Simulation summary

niobium(IV) carbide (space group Fm-3m, no. 225), Si diffusion via vacancies, on Nb's site, paired with a vacancy of Nb
functional: DFT (r2SCAN)
Bader charge of Si (in the lowest state): 2.55 e
magnetic moment of Si (in the lowest state): 0 μB
relaxation volume (in the lowest state): -6.5 Å³
shortest Si-C distance (in the lowest state): 1.95 Å

HfO2 (space group Pca21), F on O's site next to La on Hf's site, charge -1, spin 1/2, on the O site with 3 Hf at a mean 2.10 Å, about C1 symmetry, nucleus: O with 4 Hf at 2.12 to 2.22 Å, 2.12 Å from the atom with the most spin
functional: hybrid DFT (HSE06)
remark: this charge is never the stable one; the electron may be partly the host's own
principal ¹⁷O hyperfine value (smallest in size): -2.91 MHz
principal ¹⁷O hyperfine value (middle in size): -3.73 MHz
principal ¹⁷O hyperfine value (largest in size): -25.5 MHz
core-polarization part of the isotropic ¹⁷O hyperfine coupling: 4.70 MHz

2H-aluminium nitride, P-on-Al substitution, net spin 1 μB at charge +1 and 0 μB at charge 0, in a metastable form at charge 0
functional: DFT (r2SCAN)
remark: one charge is never the lowest (negative U)
mass-weighted displacement ΔQ between the charge states (+1/0): 4.13 amu^½ Å
largest displacement of an atom between the charge states (+1/0): 0.60 Å

θ-aluminium oxide (space group C2/m, no. 12), N-on-O substitution, on the O site with 3 Al neighbours at a mean 1.83 Å, net spin 0 μB at charge +3 and 1 μB at charge +2
functional: hybrid DFT (HSE06)
remark: it has rearranged away from the named sites; the same atoms are lower as another defect; a lower electronic state was found; such energies were too low in their lab check
vertical emission energy if radiative (electron capture at charge +3): 0.95 eV
vertical photoionization energy (hole release from charge +3): 5.62 eV

adsorbed AlF on Al-terminated NiAl(100)
functional: RPBE//rev-vdW-DF2
remark: the same calculation in rev-vdW-DF2 missed its lab check on binding energies
harmonic free energy of adsorption at 10 Pa (200 °C): -1.16 eV
harmonic free energy of adsorption at 10 Pa (300 °C): -0.93 eV
harmonic free energy of adsorption at 10 Pa (400 °C): -0.70 eV

clean InP(110) surface, reaction Bi(CH3)3(g) → Bi(CH3)2* + CH3* (dissociative adsorption; Bi(CH3)2 goes to the P atom and CH3 to the In atom) at two bonded surface atoms (bare In and bare P), 1.47 nm² cell
functional: r2SCAN+rVV10
remark: so low a frequency is only rough
lower bound on the transition state's imaginary frequency: 126 cm-1

single Ag adatom at a close-packed step on the Rh(100) surface
functional: transition-state theory on RPBE with PBEsol's prefactor
remark: the same calculation in r2SCAN+rVV10 missed its lab check on barriers
rate per path of descending the step by a hop (25 °C): 1600 s⁻¹
rate per path of descending the step by a hop (100 °C): 120000 s⁻¹
rate per path of descending the step by a hop (250 °C): 1.5e+07 s⁻¹
rate per path of descending the step by a hop (400 °C): 2.2e+08 s⁻¹

amorphous indium gallium zinc oxide with an atomic ratio of In:Ga:Zn = 1:1:2, Ga atom (with a share of the trapped electrons; neighbours O at 1.85, 1.90 and 1.92 Å; nearest metal Zn at 2.57 Å; 1.43 Å from the defect) at an O vacancy (charge 0; the missing O was bonded to 1 Ga and 3 Zn; nearest metals Ga at 1.4 Å, Zn at 1.7 Å, Zn at 1.7 Å, Zn at 2.3 Å and Zn at 3.3 Å)
functional: DFT (r2SCAN)
remark: a learned potential made the glass
gain of s electrons in the atom's sphere (relative to the same atom without the defect): 0.07

wurtzite gallium(III) nitride, complex formed by a Zn-on-Ga substitution and a Ca-on-Ga substitution, in its lowest form at each charge
functional: DFT (r2SCAN)
remark: not checked against measurements
lowest principal value of the elastic dipole (positive if it expands the crystal) (charge -1, Fermi level at the valence band top): 12.8 eV
middle principal value of the elastic dipole (positive if it expands the crystal) (charge -1, Fermi level at the valence band top): 15.5 eV
highest principal value of the elastic dipole (positive if it expands the crystal) (charge -1, Fermi level at the valence band top): 15.7 eV

m-zirconium oxide, Au-on-Zr substitution, net spin 1 μB at charge 0 and 0 μB at charge -1
functional: hybrid DFT (HSE06)
remark: one charge is never the lowest (negative U); such values missed their lab check
effective phonon energy (charge 0, along the 0/-1 configuration coordinate): 34 meV
relaxation energy (charge -1, from the geometry of charge 0): 1.48 eV
Huang Rhys factor (charge -1, from the geometry of charge 0): 36
effective phonon energy (charge -1, along the 0/-1 configuration coordinate): 37 meV
emission width at 0 K (electron capture at charge 0): 0.62 eV

Ru/o-ZrO<sub>2</sub>/Ru stack in short circuit ((111)-oriented Pca2_1 film, (0001)-oriented metal), 8 cation planes thick, hcp Ru strained to fit the film, abrupt single-domain model, polarization counted from cubic fluorite
functional: RPBE on r2SCAN+rVV10 geometries
remark: the same calculation in r2SCAN+rVV10 missed its lab check; includes any change in the interface's bonding
change in the electron barrier on polarization switching (pointing away from the electrode minus toward it): -0.23 eV

gas-phase adduct of TiI4 with CH3CH2OH preceding protonolysis to Ti(CH3CH2O)I3 and HI, in the singlet electronic state
functional: ωB97X-D3(BJ)
H-I distance (bond that the reaction forms): 2.71 Å
H-I Mayer bond order (bond that the reaction forms): 0.04

Si<sub>0.5</sub>Ge<sub>0.5</sub>(100) with Si–Ge dimers carrying OH on Si and H on Ge, on alternate sides of the row, etch step (*GeH)(*Si)2Si(OH) + HBr(g) → (*Si)2SiBr(OH) + *GeH2 (HBr breaking the Si-Ge dimer bond), at a site where one Si atom starts bonded to O at 1.66, Si at 2.35, Si at 2.37, Ge at 2.47 Å, 1.22 nm² cell
functional: ωB97M-V//r2SCAN+rVV10
remark: not checked against measurements; one random arrangement of the alloy
reaction energy (from the separated reactants to the product): -1.21 eV

ordered Hf<sub>0.5</sub>Zr<sub>0.5</sub>O<sub>2</sub> (space group Pc, no. 7), complex formed by a H interstitial and a W-on-Hf substitution, polar orthorhombic phase, Hf and Zr in alternate (001) planes, charge +1, spin 1, about C1 symmetry, nucleus: W with 7 O at 2.03 to 2.21 Å and 1 H at 2.41 Å, part of the defect and with the most spin
functional: DD-PBE0 on HSE06 geometries
remark: transition-metal guests' couplings missed their lab check; the orbital term is left out, and may be large; the isotropic part lacks core polarization
axial ¹⁸³W hyperfine coupling b (A∥ = a + 2b): 9.69 MHz

ordered Mg<sub>0.5</sub>Zn<sub>0.5</sub>Se (space group P-4m2, no. 115), Sr-on-Mg substitution, an ordered alloy, with the pure elements as reservoirs
functional: rev-vdW-DF2 with HSE06 band edges
remark: not converged with the cell's size; not checked against measurements
formation energy with Fermi level in mid gap: -0.11 eV
most stable charge with Fermi level in mid gap: 0.00 e

CHNH* → HCN* + H*, Al/Cu-terminated θ-CuAl<sub>2</sub>(101)
functional: rev-vdW-DF2
N-H distance in the transition state (breaking bond): 1.59 Å
magnitude of the transition state's imaginary frequency (rigid slab): 960 cm-1
net Bader charge on the adsorbate in the transition state: -1.77 e
zero-point correction to the forward barrier: -0.22 eV

amorphous indium gallium zinc oxide with an atomic ratio of In:Ga:Zn = 3:1:1, In atom (bonded to 5 O; to 6 O without the defect; 2.23 Å from the defect) at an O vacancy (charge +2; the missing O was bonded to 3 In and 1 Zn; nearest metals In at 2.2 Å, In at 2.4 Å, Zn at 2.7 Å, In at 2.7 Å and Zn at 2.9 Å)
functional: LAK on r2SCAN geometries
remark: such values missed their lab check, which had only other elements; a learned potential made the glass
quadrupole coupling C_Q of ¹¹⁵In: 212 MHz

β-trisilicon tetranitride, complex formed by a Mg-on-Si substitution and a B-on-Si substitution, charge -2, spin 1/2, about Cs symmetry, nucleus: B with 4 N at 1.56 to 1.63 Å, part of the defect, 1.56 Å from the atom with the most spin
functional: PBEsol on HSE06 geometries
isotropic ¹¹B hyperfine coupling a: -16.0 MHz
axial ¹¹B hyperfine coupling b (A∥ = a + 2b): 2.12 MHz
quadrupole coupling eQVzz/h of ¹¹B: 0.40 MHz
net spin on the atom (in its Voronoi cell): -0.006 electrons

Ni (space group Fm-3m), interstitial I, ferromagnetic, most stable site, I takes a site of Ni and pushes that atom out, I next to 12 Ni, host Ni displaced off the lattice sites, I taken from I2 gas
functional: RPBE
remark: not checked against measurements; the lowest interstitial has a host atom off its site, which may take a high barrier to reach; in the undisturbed crystal it would dissolve less, bind to vacancies more strongly and perhaps move faster; the small cell strains the interstitial, raising its energy
solution energy (without zero-point energy): 6.78 eV
solution energy (with zero-point energy): 6.80 eV

adsorbate-free RuAl(110), ordered monolayer of the thiol C12H10S (R-SH → RS* + ½ H2, R = biphenyl-4-yl), 3.19 molecules per nm², 2 per cell
functional: rev-vdW-DF2
remark: r2SCAN+rVV10's magnetism here may be an artefact; a ring has leant over, and binds through its carbons
mean number of bonds to the surface: 4.5 per molecule
mean bond length from the molecule's S to the surface's Ru: 2.36 Å
bond length from the molecule's C to the surface's Al: 2.20 Å
mean bond length from the molecule's C to the surface's Ru: 2.31 Å
bond length from the molecule's S to the surface's Al: 2.40 Å

Zn-site-doped ZnO (P63mc, [Re]/([Re]+[Zn]) = 2.78%, N_Re = 1.2×10²¹ cm⁻³), periodic array of neutral dopants, at the undoped r2SCAN lattice, site symmetry 1, no spin-orbit coupling
functional: DFT (r2SCAN)
remark: not checked against measurements; another form is close in energy, and other methods may prefer it
calculated mean energy of the second-lowest majority-spin impurity band in the gap (above the valence band edge): 0.92 eV
calculated bottom of the second-lowest majority-spin impurity band in the gap (above the valence band edge): 0.60 eV
calculated top of the second-lowest majority-spin impurity band in the gap (above the valence band edge): 0.99 eV
filling of the second-lowest majority-spin impurity band in the gap: 100 %
share on Re of the second-lowest majority-spin impurity band in the gap: 35 %
share on Re's neighbors of the second-lowest majority-spin impurity band in the gap: 21 %

WCl<sub>5</sub> on α-cristobalite SiO<sub>2</sub> (101) with 4.9 CH<sub>3</sub> groups bonded to Si per square nanometre, coverage 0.61 per nm², intact
functional: ωB97M-V//r2SCAN+rVV10
remark: not checked against measurements; at best metastable, as a reacted form is lower in r2SCAN+rVV10
adsorption energy (negative if bound): -0.46 eV

Rh substituting for one W atom in the first layer of the W(100) surface
functional: r2SCAN+rVV10 on rescaled rev-vdW-DF2 geometries
remark: the same calculation in rev-vdW-DF2 missed its lab check on pure metals; a whole plane shifted sideways, so it may depend on the slab's size
substitution energy (Rh taken from solid Rh, W returned to solid W): -1.12 eV
segregation energy (from the like site 4.6 Å deep, negative if this site is favored): -1.93 eV

the gas-phase ligand exchange Sc(MeCp)3 + AlCl3 → Sc(MeCp)2Cl + Al(MeCp)Cl2
functional: ωB97X-D3(BJ)
transition-state entropy at 298 K and 1 bar (relative to the separated reactants, singlet path, step 1 of 2): -186.0 J/(mol K)
zero-point contribution to the transition-state enthalpy (relative to the separated reactants, singlet path, step 1 of 2): 2.1 kJ/mol